When Fr3As (P63/mmc) is calculated with PET-MAD-S 1.6 (machine-learned potential), the E_form is -0.2 eV/atom.
When Sc2Pt10SbAs (I4/mmm) is calculated with hybrid DFT (HSE06) (remark: doubtful: it includes the strain energy of another functional's geometry), the E_form is -0.9 eV/atom.
When LaPt4CuGa2 (R-3m) is calculated with SG4 (remark: doubtful: it includes the strain energy of another functional's geometry), the E_form is -0.7 eV/atom.
When CaRuB (P4/nmm) is calculated with r²SCAN+SOC, the E_form is -0.4 eV/atom.
When TiPdAu (I4mm) is calculated with PET-OMAD-S (machine-learned potential), the E_form is -0.6 eV/atom.
When AuK5O2Te (P4/mmm) is calculated with MACE-MPA-0 (machine-learned potential), the E_form is -1.1 eV/atom.
We ran hybrid DFT (HSE06) on ZnBa2AsSb (P21/m) (remark: doubtful: it includes the strain energy of another functional's geometry) and found that its E_form is -1.0 eV/atom.
When BaCaGe (Pnma) is calculated with WC, the E_form is -0.7 eV/atom.
We ran hybrid DFT (HSE06) on ZnAuCa4 (P4/mmm) (remark: doubtful: it includes the strain energy of another functional's geometry) and found that its E_form is -0.3 eV/atom.
When ordered BeGeP0.5As1.5 (C2) is calculated with DFT (LDA), the E_form is -0.2 eV/atom.
We ran r²SCAN+SOC on Sc6TeS4 (C2/m) and found that its E_form is -1.8 eV/atom.
When Bi3Ga2AlCd3Te3 (Cm) is calculated with DFT (r2SCAN), the E_form is -0.3 eV/atom.
We ran DFT (PBEsol) on IrTiGe (P-62m) and found that its E_form is -0.7 eV/atom.
When PdFeNb2 (P4/mmm) is calculated with TM (remark: doubtful: it includes the strain energy of another functional's geometry), the E_form is -0.2 eV/atom.
When PdAu2Sn2Sb2 (C2/m) is calculated with PET-OMAD-S (machine-learned potential), the E_form is -0.2 eV/atom.
When BeLiNaGeSe4 (I-4) is calculated with DFT (PBEsol), the E_form is -0.8 eV/atom.
When Ge3Si3C2 (Pm) is calculated with SCAN (remark: doubtful: it includes the strain energy of another functional's geometry), the E_form is 0.5 eV/atom.
We ran hybrid DFT (HSE06) on Y4ScSb5 (I4/m) (remark: doubtful: it includes the strain energy of another functional's geometry) and found that its E_form is -1.3 eV/atom.
When AuAgPt8 (P2/m) is calculated with vdW-DF-cx (remark: doubtful: it includes the strain energy of another functional's geometry), the E_form is 0.0 eV/atom.
When Sn3Pt7 (C2/m) is calculated with DFT (r2SCAN) (remark: doubtful: it includes the strain energy of another functional's geometry), the E_form is -0.4 eV/atom.
When HfTiNiSi2 (I-4m2) is calculated with PET-OMat-S+D3(BJ) (machine-learned potential), the E_form is -0.6 eV/atom.
When RhCs2F4Cl2 (I4/mmm) is calculated with hybrid DFT (HSE06), the E_form is -2.0 eV/atom.
When MgMnIn4Se7S (Cm) is calculated with DFT (PBEsol), the E_form is -0.6 eV/atom.
We ran hybrid DFT (HSE06) on Pb3SrO4 (Cmmm) and found that its E_form is -1.3 eV/atom.
We ran DFT (LDA) on SnAsTe3 (R3m) (remark: doubtful: it includes the strain energy of another functional's geometry) and found that its E_form is -0.1 eV/atom.
We ran DFT (PBEsol) on Ti2Rh4Ni2B (I4/mmm) and found that its E_form is -0.7 eV/atom.
When Ca8Cu3Ni (Pm) is calculated with DFT (PBEsol), the E_form is -0.1 eV/atom.
When NbZrN (P4/nmm) is calculated with optB86b-vdW (remark: doubtful: it includes the strain energy of another functional's geometry), the E_form is -1.3 eV/atom.
When SnAlZn2Ba (I4mm) is calculated with hybrid DFT (HSE06) (remark: doubtful: it includes the strain energy of another functional's geometry), the E_form is -0.4 eV/atom.
When ordered PtSe0.75S0.25 (P-1) is calculated with WC (remark: doubtful: it includes the strain energy of another functional's geometry), the E_form is -0.2 eV/atom.
We ran rMS-RPBEl on h-InYO3 (remark: doubtful: it includes the strain energy of another functional's geometry) and found that its E_form is -2.4 eV/atom.
We ran DFT (LDA) on YAgSSe (R-3m) and found that its E_form is -1.3 eV/atom.